Simulation summary

Task: estimate the MACE-MPA-0 (machine-learned potential) result for $\mathrm{Au_{Hg}}$ in Pt$_3$Hg (Pm-3m) (1/8 substitution).
Answer: substitutional energy 0.03 eV

Task: estimate the GFN1-xTB (tight binding) result for CSi$_5$ (C2/m).
Answer: aggregate shear-wave velocity V$_S$ 4.789 km s⁻¹ and θ$_D$ from the mean sound velocity 610.6 K

Q: What does PBE+D4 give for the (11-20) surface of GaAlNP (R3m) (8.7 Å film) (remark: doubtful: it includes the strain energy of another functional's geometry)?
A: The E$_{surf}$ is 0.64 J/m^2.

Q: What does DFT (PBE) give for a (001) film of ScN (about 9 Å thick, with Al for the outermost Sc)?
A: The ionisation energy is 5.37 eV.

Q: What does DFT (PBEsol) give for Sn$_2$Sb$_2$Te$_5$ (010) (Cm) (12.4 Å thick film)?
A: The E$_{surf}$ is 0.24 J/m^2.

Q: What does DFT (PBEsol) give for $\mathrm{Fe_{In}}$ in AlIn$_2$GaAs$_4$ (P-42m) (1/8 substitution) (remark: doubtful: the moment doesn't fit the electron count, so bands are partly filled on this k-mesh)?
A: The total spin moment per cell is 3.963 μ_B and the maximum site-projected spin moment is 2.995 μ_B.

Task: estimate the PBE+D3 result for $\mathrm{Te_{i}}^{0}$ in NiAs-type MgTe (48-atom cell, Mg-rich growth conditions) (remark: doubtful: it includes the strain energy of another functional's geometry).
Answer: defect formation enthalpy ΔH$_f$ 3.63 eV

Task: estimate the PW91 result for vanadium replacing titanium in Ti$_2$HfCN$_2$ (I4/mmm) (1/10 substitution).
Answer: DOS near E$_F$ (about ±0.4 eV) 0.367 states/eV per atom, spin polarisation in the vicinity of the Fermi level 2.57 %, total spin moment per cell 1.028 μ_B and maximum site-projected spin moment 1.110 μ_B

Task: estimate the DFT (PBE) result for a neutral Ga interstitial in wurtzite GaP (P63mc) (36-atom cell, Ga-rich) (remark: doubtful: it includes the strain energy of another functional's geometry).
Answer: defect formation enthalpy ΔH$_f$ 3.35 eV

Q: What does PW91 give for ScIn$_2$AlGa$_2$N$_6$ (Cm)?
A: The calculated widest band gap in the vicinity of the Fermi level is 1.338 eV and the calculated gap between the highest occupied and lowest unoccupied levels is 1.338 eV.

Q: What does DFT (PBE) give for KNa$_2$AuO$_2$ (001) (Pnnm) (7.9 Å thick film)?
A: The E$_{surf}$ is 0.56 J/m^2.

Q: What does DFT (PBEsol) give for the (010) surface of Sn3Ge2Pb (Imm2) (6.7 Å film)?
A: The DOS near E$_F$ (about ±0.2 eV) is 0.341 states/eV per atom.